First-principles data

r²SCAN+D3(BJ) predicts that orthorhombic arsenic dioxide (space group Pmna, no. 53) has a maximum first-shell bond length around arsenic of 1.818 angstrom.